[r2SCAN meta-GGA] Ba2Ca3Zn2 (space group Cmmm): width of the hyperbolic frequency range = 0.00 eV, mean imaginary dielectric constant ε₂ due to interband transitions at wavelengths of 800 to 2500 nm = 30
[r2SCAN meta-GGA] La6ScZn5 (space group Cmmm): width of the hyperbolic frequency range = 0.00 eV, mean imaginary dielectric constant ε₂ due to interband transitions at wavelengths of 800 to 2500 nm = 45
[r2SCAN meta-GGA] Sr2Al3Ge (space group R-3m): width of the hyperbolic frequency range = 0.00 eV, mean imaginary dielectric constant ε₂ due to interband transitions at wavelengths of 800 to 2500 nm = 43
[r2SCAN meta-GGA] GdRh3Si2 (space group P6/mmm): width of the hyperbolic frequency range = 0.00 eV, mean imaginary dielectric constant ε₂ due to interband transitions at wavelengths of 800 to 2500 nm = 30